Relaxed structures from a DFT study of these cases:
- an O vacancy with added N near the interface of Al2O3 on Si(001)
- an O vacancy near the interface of Al2O3 on Si(001)

They can include metastable forms and reference structures, such as a clean host or a free molecule. Learned potentials proposed many of the starting structures, and made any amorphous part.

A periodic cell (Al54H4NO92Si104, charge -1), relaxed in r2SCAN:
255
Lattice="10.8885 0 0 0 10.8885 0 0.0498 0.3116 31.9149" pbc="T T T"
O 1.434 4.238 0.044
O 4.024 7.092 0.103
Si 8.361 2.58 0.543
Si 0.224 5.294 0.528
Si 5.097 5.92 0.527
Si 5.997 10.427 0.492
Si 7.728 8.76 0.635
Si 10.688 0.443 0.674
Si 2.551 3.185 0.693
Si 3.033 8.254 0.714
Si 6.859 1.337 1.836
Si 1.373 6.96 1.804
Si 6.795 6.971 1.835
Si 9.553 4.164 1.874
Si 9.487 9.696 1.874
Si 1.422 1.546 1.955
Si 4.096 4.338 1.975
Si 4.304 9.677 1.999
Si 5.506 2.837 3.147
Si 2.833 0.152 3.231
Si 8.194 5.588 3.161
Si 0.025 8.313 3.17
Si 8.199 0.134 3.342
Si 10.886 2.853 3.319
Si 2.7 5.657 3.307
Si 5.534 8.266 3.371
Si 6.846 4.214 4.542
Si 1.409 9.671 4.549
Si 4.146 1.536 4.595
Si 1.374 4.245 4.639
Si 9.549 6.956 4.559
Si 9.558 1.498 4.679
Si 4.098 6.955 4.671
Si 6.874 9.64 4.703
Si 5.483 5.558 5.949
Si 0.063 0.123 5.963
Si 5.481 0.155 5.984
Si 2.761 2.873 5.965
Si 8.186 2.887 5.976
Si 0.012 5.61 5.969
Si 2.74 8.334 5.978
Si 8.237 8.281 6.013
Si 1.405 1.496 7.332
Si 6.843 1.515 7.348
Si 4.125 4.222 7.324
Si 9.551 4.242 7.339
Si 6.839 6.919 7.337
Si 1.39 6.962 7.337
Si 4.105 9.681 7.341
Si 9.6 9.664 7.341
Si 2.748 0.137 8.71
Si 8.227 0.142 8.688
Si 0.025 2.858 8.686
Si 5.473 2.876 8.693
Si 2.769 5.588 8.678
Si 8.2 5.584 8.715
Si 0.05 8.319 8.709
Si 5.476 8.304 8.686
Si 4.12 1.504 10.035
Si 1.397 4.227 10.03
Si 6.859 9.665 10.04
Si 9.561 1.501 10.087
Si 6.841 4.217 10.067
Si 4.127 6.935 10.064
Si 9.56 6.977 10.052
Si 1.387 9.669 10.093
Si 5.517 0.174 11.373
Si 2.744 2.843 11.38
Si 8.167 2.847 11.447
Si 0.036 5.607 11.371
Si 5.525 5.6 11.435
Si 2.755 8.287 11.422
Si 8.206 8.316 11.438
Si 10.904 0.129 11.472
Si 4.159 4.166 12.697
Si 9.536 4.281 12.712
Si 4.179 9.674 12.677
Si 1.402 1.507 12.791
Si 1.372 6.927 12.787
Si 6.897 6.95 12.842
Si 6.825 1.476 12.856
Si 9.504 9.681 12.863
Si 10.841 2.916 14.046
Si 2.813 5.508 14.01
Si 5.536 8.406 14.096
Si 2.845 10.987 14.054
Si 5.441 2.862 14.185
Si 8.258 5.561 14.228
Si 10.866 8.271 14.173
Si 8.138 11.025 14.305
Si 4.146 6.963 15.251
Si 1.424 4.18 15.36
Si 1.428 9.672 15.371
Si 9.485 1.678 15.528
Si 4.089 1.451 15.554
Si 6.842 4.182 15.556
Si 9.573 6.94 15.689
Si 6.715 9.683 15.733
Si 0.445 0.609 16.407
Si 2.154 2.275 16.557
Si 5.684 5.894 16.642
Si 2.662 8.12 16.608
Si 0.494 5.793 16.754
Si 7.945 8.11 17.035
Si 5.58 0.458 17.122
Si 7.923 2.686 17.09
O 1.555 7.003 17.15
O 6.833 6.901 17.311
N 6.968 1.346 17.516
H 0.152 0.323 17.842
H 4.872 5.356 17.752
O 3.581 8.675 17.796
O 2.192 2.353 18.225
O 0.428 5.033 18.208
O 8.518 8.742 18.407
O 8.351 3.386 18.479
O 5.042 0.33 18.715
Al 1.078 3.621 19.235
Al 1.624 0.849 19.276
Al 7.056 0.919 19.348
O 1.504 10.023 19.284
Al 3.73 8.276 19.461
O 2.518 4.672 19.571
O 5.432 7.624 19.612
O 8.812 0.612 19.66
O 0.365 2.054 19.702
Al 1.171 6.045 19.739
O 5.433 4.702 19.821
O 7.93 5.628 19.863
Al 8.649 9.66 19.929
Al 6.266 6.164 20.026
O 2.251 7.47 20.012
Al 7.656 3.779 20.117
O 10.696 7.201 20.087
O 6.61 2.296 20.329
O 6.893 10.185 20.28
Al 4.435 0.204 20.399
Al 0.861 8.775 20.352
O 2.883 1.044 20.523
Al 9.851 1.617 20.646
Al 3.917 4.425 20.558
O 0.319 4.673 20.588
Al 9.119 6.657 20.694
O 4.274 9.397 20.727
O 10.176 9.613 20.817
Al 6.026 8.743 20.951
O 8.073 8.127 21.086
O 9.093 3.157 21.179
O 4.145 3.04 21.622
O 6.124 6.6 21.789
O 5.222 0.737 21.926
Al 5.866 2.502 22.041
O 3.413 5.494 21.997
O 10.621 0.933 22.066
Al 2.841 1.893 22.065
O 6.94 4.058 22.064
Al 10.424 4.446 22.131
O 1.387 9.204 22.115
O 9.092 5.716 22.231
O 1.546 3.095 22.402
Al 10.659 10.033 22.519
Al 4.662 6.463 22.74
O 6.223 9.142 22.732
O 7.371 1.673 22.925
Al 8.205 8.453 22.882
Al 6.667 10.939 22.906
Al 8.329 3.123 22.977
Al 2.177 4.643 22.965
O 0.722 5.6 23.057
Al 7.226 5.581 23.086
O 9.996 8.308 23.187
O 2.196 0.88 23.342
O 3.993 7.958 23.268
O 8.35 10.221 23.269
Al 2.436 8.758 23.407
Al 0.45 1.833 23.5
O 10.078 3.185 23.454
Al 10.906 6.989 23.937
O 5.287 2.733 23.968
O 5.489 5.581 23.994
O 7.66 7.155 23.957
O 7.956 4.358 24.313
Al 4.991 9.172 24.272
O 10.775 10.796 24.26
O 2.992 4.146 24.434
O 5.729 10.825 24.502
O 1.471 7.828 24.571
Al 4.757 4.211 24.7
O 3.199 9.734 24.748
Al 9.153 10.474 24.841
Al 2.139 0.436 25.087
Al 5.074 1.423 25.083
O 1.042 2.06 25.297
O 10.261 6.165 25.359
Al 8.878 5.07 25.589
Al 7.41 7.681 25.638
O 3.447 1.569 25.703
O 5.724 8.295 25.651
O 8.568 9.041 25.717
Al 2.325 3.156 25.845
O 8.571 0.603 26.194
Al 2.021 8.45 26.181
O 7.731 6.107 26.449
O 1.442 10.225 26.446
O 4.505 4.344 26.484
O 5.88 2.011 26.562
O 1.856 4.905 26.576
O 9.878 4.232 26.812
O 3.484 7.438 26.755
Al 0.289 5.758 26.91
Al 3.408 5.706 27.055
Al 7.362 1.371 27.172
O 0.816 7.53 27.179
Al 5.197 8.116 27.417
Al 8.236 9.756 27.37
O 2.748 2.89 27.727
Al 4.734 2.865 27.672
O 7.251 8.3 27.7
Al 0.413 10.868 27.742
Al 9.677 2.984 27.989
O 9.945 9.73 27.972
O 7.966 2.655 28.169
Al 7.622 6.599 28.172
O 7.058 10.895 28.221
O 10.62 1.527 28.332
O 5.661 6.544 28.262
O 4.684 9.429 28.38
O 9.443 6.899 28.534
Al 10.658 8.137 28.481
O 0.516 5.241 28.683
O 4.437 1.357 28.779
Al 1.91 4.203 28.833
O 3.325 5.282 28.839
Al 2.708 1.549 28.946
O 1.802 10.948 28.935
O 5.608 3.778 28.952
Al 5.458 10.757 29.117
O 7.964 5.232 29.294
Al 5.006 5.4 29.411
Al 7.291 3.641 29.524
Al 9.817 5.418 29.615
O 9.904 3.521 29.679
O 1.647 2.708 29.878
O 0.578 8.579 29.89
Al 10.856 2.085 30.173
Al 1.406 9.947 30.374
O 5.702 10.915 30.838
O 0.395 0.436 31.025
O 5.524 5.557 31.031
O 7.532 3.162 31.148
O 10.285 6.018 31.17
H 8.192 8.695 31.163
H 3.412 2.87 31.527
O 2.623 9.625 31.505
O 9.782 1.99 31.878

A periodic cell (Al54H4NO92Si104, charge -1), relaxed in r2SCAN:
255
Lattice="10.8885 0 0 0 10.8885 0 0.0498 0.3116 31.9149" pbc="T T T"
O 1.446 4.252 0.037
O 4.038 7.104 0.103
Si 8.368 2.587 0.548
Si 0.233 5.303 0.524
Si 5.108 5.929 0.529
Si 6.008 10.437 0.494
Si 7.742 8.773 0.637
Si 10.698 0.449 0.678
Si 2.563 3.199 0.686
Si 3.044 8.263 0.713
Si 6.87 1.345 1.842
Si 1.384 6.97 1.803
Si 6.81 6.982 1.834
Si 1.438 1.558 1.95
Si 9.566 4.174 1.874
Si 9.499 9.707 1.882
Si 4.108 4.348 1.976
Si 4.315 9.687 1.998
Si 2.849 0.168 3.231
Si 5.521 2.852 3.151
Si 8.211 5.603 3.161
Si 0.042 8.326 3.172
Si 8.215 0.148 3.348
Si 0.017 2.866 3.316
Si 2.714 5.67 3.307
Si 5.551 8.279 3.369
Si 6.864 4.23 4.544
Si 1.428 9.686 4.549
Si 4.164 1.55 4.598
Si 1.391 4.258 4.641
Si 9.566 6.969 4.562
Si 9.579 1.513 4.679
Si 4.115 6.97 4.67
Si 6.89 9.652 4.705
Si 0.085 0.14 5.963
Si 5.502 0.172 5.988
Si 2.782 2.889 5.967
Si 8.21 2.907 5.976
Si 0.032 5.625 5.971
Si 5.503 5.577 5.95
Si 8.257 8.297 6.016
Si 2.762 8.351 5.979
Si 1.427 1.511 7.335
Si 6.871 1.533 7.346
Si 4.147 4.24 7.325
Si 9.571 4.261 7.345
Si 6.858 6.937 7.341
Si 1.413 6.977 7.336
Si 4.127 9.697 7.345
Si 9.623 9.682 7.34
Si 2.774 0.155 8.714
Si 8.254 0.161 8.689
Si 0.048 2.875 8.688
Si 5.507 2.899 8.688
Si 2.792 5.607 8.681
Si 8.222 5.608 8.722
Si 0.074 8.337 8.707
Si 5.5 8.324 8.694
Si 4.16 1.524 10.026
Si 1.419 4.244 10.03
Si 6.889 9.688 10.046
Si 9.586 1.52 10.093
Si 6.867 4.239 10.075
Si 4.152 6.952 10.071
Si 9.583 7.008 10.057
Si 1.414 9.681 10.093
Si 5.555 0.204 11.377
Si 2.793 2.867 11.364
Si 0.052 5.627 11.367
Si 5.554 5.625 11.447
Si 2.78 8.303 11.429
Si 0.046 0.143 11.47
Si 8.194 2.869 11.455
Si 8.233 8.348 11.456
Si 4.189 4.187 12.705
Si 9.552 4.313 12.72
Si 4.221 9.693 12.669
Si 1.466 1.512 12.757
Si 1.388 6.937 12.784
Si 6.844 1.515 12.873
Si 6.93 6.972 12.86
Si 9.529 9.725 12.886
Si 0.034 2.939 13.973
Si 2.831 5.521 14.012
Si 5.571 8.441 14.107
Si 2.897 11.003 14.05
Si 5.471 2.903 14.211
Si 10.879 8.277 14.17
Si 8.156 0.192 14.339
Si 8.263 5.568 14.264
Si 4.168 6.987 15.236
Si 1.501 9.633 15.333
Si 1.454 4.175 15.36
Si 9.668 1.652 15.47
Si 4.127 1.474 15.562
Si 6.845 4.21 15.626
Si 9.591 6.954 15.701
Si 6.746 9.73 15.753
Si 0.552 0.537 16.387
Si 2.184 2.264 16.565
Si 5.679 5.938 16.636
Si 2.689 8.102 16.604
O 9.268 2.634 16.733
Si 0.508 5.784 16.75
Si 7.957 8.133 17.04
Si 5.623 0.522 17.145
O 1.579 6.987 17.146
O 6.83 6.94 17.317
Si 7.796 2.957 17.502
N 6.979 1.436 17.577
H 0.131 0.31 17.803
H 4.863 5.424 17.759
O 3.569 8.692 17.804
O 2.19 2.347 18.235
O 0.43 5.028 18.211
O 8.51 8.75 18.428
O 5.068 0.314 18.737
Al 1.088 3.605 19.227
Al 1.606 0.838 19.28
O 1.483 10.012 19.297
Al 7.009 0.887 19.381
Al 3.7 8.286 19.465
O 2.531 4.663 19.569
O 5.398 7.621 19.611
O 8.776 0.608 19.678
O 0.343 2.045 19.694
Al 1.164 6.032 19.735
O 7.912 5.614 19.83
O 5.477 4.662 19.851
Al 6.256 6.178 19.998
O 2.232 7.463 20.016
Al 8.628 9.655 19.951
Al 7.465 3.779 20.126
O 10.68 7.181 20.087
O 6.872 10.171 20.337
O 6.527 2.236 20.382
Al 0.839 8.761 20.358
Al 4.428 11.085 20.416
O 2.874 1.036 20.519
Al 9.825 1.619 20.644
Al 3.923 4.406 20.563
O 0.326 4.649 20.586
Al 9.094 6.645 20.675
O 4.253 9.388 20.743
O 10.157 9.599 20.828
Al 5.996 8.718 20.978
O 9.02 3.151 21.12
O 8.057 8.109 21.091
O 4.126 3.03 21.639
O 6.102 6.599 21.774
O 5.166 0.712 21.982
O 3.406 5.481 21.99
O 10.598 0.927 22.061
Al 2.834 1.867 22.072
Al 5.823 2.472 22.099
O 6.896 4.043 22.07
Al 10.399 4.455 22.114
O 1.369 9.191 22.119
O 9.061 5.703 22.21
O 1.544 3.073 22.409
Al 10.644 10.027 22.523
Al 4.647 6.455 22.739
O 6.203 9.122 22.755
O 7.346 1.658 22.944
Al 8.306 3.112 22.946
Al 8.2 8.436 22.887
Al 6.649 10.917 22.92
Al 2.164 4.629 22.957
O 0.706 5.591 23.048
Al 7.21 5.571 23.085
O 9.985 8.293 23.192
O 2.173 0.853 23.339
O 3.976 7.945 23.275
O 8.336 10.205 23.27
O 10.057 3.178 23.403
Al 2.422 8.751 23.41
Al 0.438 1.833 23.483
Al 10.901 6.98 23.941
O 5.265 2.721 23.986
O 5.478 5.569 23.987
O 7.648 7.139 23.958
O 7.95 4.346 24.3
Al 4.975 9.159 24.285
O 10.759 10.785 24.26
O 2.977 4.147 24.436
O 5.721 10.808 24.526
O 1.462 7.817 24.575
Al 4.74 4.207 24.707
O 3.182 9.721 24.757
Al 9.138 10.466 24.843
Al 2.109 0.426 25.085
Al 5.052 1.405 25.098
O 1.02 2.064 25.281
O 10.25 6.151 25.357
Al 8.865 5.058 25.585
Al 7.396 7.669 25.64
O 3.42 1.557 25.699
O 5.71 8.277 25.657
O 8.552 9.033 25.718
Al 2.307 3.15 25.842
O 8.558 0.596 26.195
Al 2.01 8.446 26.183
O 7.72 6.095 26.449
O 1.42 10.22 26.447
O 4.496 4.341 26.489
O 5.86 2.003 26.57
O 1.844 4.899 26.58
O 9.865 4.221 26.809
O 3.47 7.434 26.764
Al 0.276 5.752 26.912
Al 3.395 5.702 27.061
Al 7.348 1.365 27.173
O 0.802 7.525 27.179
Al 5.186 8.108 27.425
Al 8.222 9.747 27.373
O 2.737 2.883 27.726
Al 4.723 2.863 27.682
O 7.24 8.29 27.703
Al 0.398 10.86 27.749
Al 9.664 2.977 27.99
O 9.93 9.722 27.977
O 7.953 2.647 28.171
Al 7.612 6.589 28.173
O 7.046 10.888 28.221
O 10.608 1.521 28.335
O 5.65 6.535 28.264
O 4.676 9.423 28.388
O 9.434 6.89 28.532
Al 10.647 8.13 28.483
O 0.505 5.234 28.682
O 4.425 1.353 28.784
Al 1.899 4.197 28.834
O 3.315 5.274 28.845
Al 2.696 1.543 28.948
O 1.792 10.942 28.934
O 5.599 3.772 28.961
Al 5.449 10.753 29.123
O 7.956 5.225 29.296
Al 4.997 5.396 29.418
Al 7.283 3.636 29.529
Al 9.809 5.412 29.618
O 9.894 3.516 29.679
O 1.637 2.704 29.879
O 0.572 8.577 29.889
Al 10.847 2.082 30.177
Al 1.402 9.943 30.376
O 5.708 10.922 30.841
O 0.393 0.434 31.028
O 5.526 5.56 31.033
O 7.534 3.162 31.154
O 10.287 6.019 31.167
H 8.21 8.712 31.165
H 3.424 2.892 31.514
O 2.627 9.627 31.499
O 9.789 1.996 31.881

A periodic cell (Al54H4NO92Si104, charge -1), relaxed in HSE06:
255
Lattice="10.8885 0 0 0 10.8885 0 0.0498 0.3116 31.9149" pbc="T T T"
O 1.413 4.226 0.094
O 4.01 7.093 0.129
Si 0.211 5.29 0.549
Si 5.089 5.926 0.536
Si 5.993 10.424 0.511
Si 8.362 2.583 0.553
Si 10.687 0.463 0.682
Si 2.535 3.182 0.727
Si 3.018 8.25 0.735
Si 7.723 8.766 0.67
Si 6.858 1.339 1.845
Si 1.364 6.956 1.826
Si 9.539 4.168 1.895
Si 6.783 6.976 1.856
Si 9.488 9.71 1.891
Si 1.41 1.551 1.99
Si 4.096 4.34 1.986
Si 4.294 9.677 2.01
Si 2.829 0.155 3.249
Si 5.506 2.84 3.157
Si 8.184 5.595 3.178
Si 0.021 8.321 3.183
Si 10.876 2.862 3.34
Si 2.699 5.658 3.32
Si 8.198 0.143 3.355
Si 5.526 8.272 3.385
Si 4.146 1.542 4.605
Si 6.842 4.217 4.556
Si 9.544 6.963 4.569
Si 1.407 9.674 4.564
Si 9.552 1.505 4.697
Si 1.373 4.25 4.653
Si 4.093 6.96 4.684
Si 6.872 9.647 4.711
Si 0.062 0.13 5.972
Si 5.481 0.163 5.992
Si 2.762 2.878 5.973
Si 8.182 2.895 5.99
Si 0.011 5.62 5.977
Si 5.481 5.564 5.958
Si 2.739 8.339 5.99
Si 8.236 8.289 6.02
Si 1.407 1.502 7.338
Si 4.125 4.228 7.33
Si 9.552 4.25 7.345
Si 6.839 6.925 7.341
Si 1.389 6.968 7.346
Si 4.106 9.688 7.347
Si 9.6 9.671 7.346
Si 6.842 1.521 7.357
Si 2.75 0.144 8.713
Si 8.23 0.15 8.691
Si 0.028 2.866 8.688
Si 5.473 2.884 8.699
Si 2.771 5.595 8.682
Si 8.202 5.593 8.718
Si 0.051 8.328 8.714
Si 5.479 8.311 8.689
Si 4.121 1.51 10.038
Si 1.402 4.232 10.03
Si 6.864 9.671 10.041
Si 9.565 1.509 10.088
Si 6.844 4.226 10.067
Si 4.131 6.943 10.065
Si 9.564 6.985 10.053
Si 1.391 9.677 10.095
Si 5.524 0.182 11.37
Si 2.748 2.85 11.381
Si 8.172 2.856 11.443
Si 0.043 5.615 11.366
Si 5.53 5.61 11.434
Si 2.76 8.296 11.42
Si 8.211 8.325 11.437
Si 0.022 0.139 11.471
Si 4.165 4.175 12.692
Si 9.544 4.29 12.703
Si 4.188 9.682 12.671
Si 1.407 1.515 12.792
Si 6.83 1.486 12.849
Si 1.38 6.934 12.78
Si 6.903 6.958 12.839
Si 9.511 9.691 12.857
Si 10.845 2.925 14.038
Si 2.82 5.516 14.003
Si 2.858 10.999 14.047
Si 5.543 8.414 14.091
Si 5.45 2.874 14.177
Si 8.271 5.571 14.216
Si 10.875 8.279 14.162
Si 8.145 0.147 14.292
Si 4.16 6.964 15.246
Si 1.427 4.188 15.347
Si 1.445 9.675 15.353
Si 4.1 1.464 15.546
Si 9.493 1.682 15.515
Si 6.862 4.189 15.543
Si 9.584 6.949 15.677
Si 6.728 9.698 15.72
Si 0.462 0.615 16.378
Si 2.157 2.283 16.539
Si 5.709 5.902 16.629
Si 2.673 8.122 16.597
Si 0.503 5.801 16.745
Si 7.96 8.125 17.018
Si 5.599 0.471 17.106
Si 7.938 2.691 17.078
O 1.558 7.013 17.119
O 6.847 6.923 17.283
N 6.986 1.352 17.502
H 4.919 5.354 17.748
H 0.172 0.329 17.815
O 3.577 8.669 17.796
O 2.17 2.36 18.206
O 0.445 5.048 18.203
O 8.529 8.753 18.391
O 8.362 3.386 18.468
O 5.061 0.342 18.695
Al 1.073 3.623 19.232
Al 1.624 0.854 19.271
Al 7.068 0.924 19.332
O 1.487 10.032 19.294
Al 3.722 8.273 19.459
O 2.506 4.667 19.597
O 5.421 7.609 19.639
O 8.818 0.609 19.658
O 0.37 2.054 19.707
Al 1.161 6.042 19.744
O 5.407 4.707 19.829
O 7.919 5.617 19.868
Al 8.65 9.658 19.919
O 2.24 7.472 20.006
Al 7.675 3.769 20.109
Al 6.258 6.151 20.057
O 10.689 7.197 20.093
O 6.616 2.299 20.316
O 6.899 10.187 20.262
Al 4.449 0.219 20.375
Al 0.852 8.775 20.353
O 2.898 1.056 20.502
Al 9.857 1.609 20.646
Al 3.905 4.423 20.578
O 0.299 4.669 20.579
Al 9.112 6.65 20.694
O 4.277 9.413 20.699
O 10.166 9.604 20.824
Al 6.022 8.761 20.935
O 8.065 8.119 21.078
O 9.093 3.146 21.174
O 4.147 3.035 21.634
O 6.131 6.575 21.811
O 5.231 0.737 21.908
Al 5.874 2.498 22.032
O 3.414 5.487 22.02
O 10.62 0.923 22.065
Al 2.844 1.884 22.057
O 6.945 4.048 22.067
Al 10.422 4.443 22.128
O 1.377 9.189 22.119
O 9.091 5.71 22.229
O 1.556 3.09 22.407
Al 10.654 10.024 22.521
O 6.216 9.141 22.716
Al 4.669 6.456 22.755
O 7.369 1.669 22.922
Al 8.2 8.445 22.874
Al 6.663 10.936 22.898
Al 8.331 3.118 22.969
Al 2.175 4.634 22.979
O 0.72 5.592 23.055
Al 7.228 5.572 23.089
O 9.989 8.3 23.191
O 2.19 0.866 23.326
O 3.993 7.956 23.262
O 8.339 10.21 23.268
O 10.081 3.176 23.44
Al 2.431 8.745 23.405
Al 0.454 1.826 23.49
Al 10.904 6.982 23.934
O 5.289 2.73 23.975
O 5.489 5.572 24.008
O 7.656 7.152 23.955
O 7.97 4.355 24.309
Al 4.986 9.167 24.266
O 10.766 10.788 24.258
O 2.985 4.155 24.459
O 5.717 10.819 24.485
O 1.471 7.815 24.57
Al 4.756 4.202 24.705
O 3.188 9.72 24.742
Al 9.147 10.459 24.837
Al 2.131 0.423 25.073
Al 5.076 1.416 25.08
O 1.049 2.049 25.286
O 10.278 6.149 25.36
Al 8.887 5.068 25.587
Al 7.407 7.679 25.636
O 5.723 8.298 25.647
O 3.445 1.549 25.676
O 8.57 9.029 25.713
Al 2.345 3.121 25.841
O 8.548 0.576 26.195
Al 2.023 8.444 26.177
O 7.744 6.109 26.444
O 4.522 4.337 26.487
O 1.447 10.22 26.45
O 5.874 1.991 26.569
O 1.864 4.87 26.643
O 9.878 4.228 26.813
O 3.486 7.43 26.753
Al 0.288 5.755 26.921
Al 3.435 5.7 27.06
Al 7.358 1.358 27.183
O 0.818 7.525 27.178
Al 5.208 8.116 27.419
Al 8.238 9.756 27.359
O 2.786 2.862 27.708
Al 4.751 2.862 27.686
O 7.252 8.295 27.687
Al 0.422 10.864 27.75
Al 9.676 2.983 27.991
O 9.947 9.731 27.956
O 7.968 2.647 28.167
Al 7.63 6.598 28.165
O 7.065 10.886 28.235
O 10.625 1.528 28.328
O 5.668 6.539 28.257
O 4.701 9.422 28.39
O 9.444 6.905 28.542
Al 10.657 8.142 28.472
Al 1.914 4.21 28.748
O 0.509 5.247 28.688
O 4.451 1.355 28.803
O 3.342 5.271 28.833
O 1.808 10.961 28.945
Al 2.723 1.555 28.951
O 5.626 3.777 28.961
Al 5.468 10.748 29.135
O 7.974 5.232 29.287
Al 5.018 5.398 29.414
Al 7.311 3.64 29.529
Al 9.822 5.421 29.621
O 9.9 3.517 29.678
O 1.654 2.734 29.838
O 0.567 8.614 29.873
Al 10.877 2.099 30.163
Al 1.404 9.963 30.384
O 5.709 10.899 30.856
O 0.409 0.466 31.038
O 5.516 5.577 31.036
O 7.54 3.175 31.158
O 10.286 6.008 31.182
H 8.193 8.698 31.204
O 2.594 9.614 31.529
H 3.369 2.853 31.551
O 9.784 2.004 31.891
